Calculated properties

copper gallium sulfide (F-43m) | SevenNet-0 (machine-learned potential) | bulk modulus B 63 GPa; vs measured: CuGaS2 (chalcopyrite, I-42d): bulk modulus = 94 GPa
Hf<sub>2</sub>Zr<sub>4</sub>CoSn<sub>2</sub> (Amm2) | DFT-HSE06 | calculated E<sub>g</sub> 0.0 eV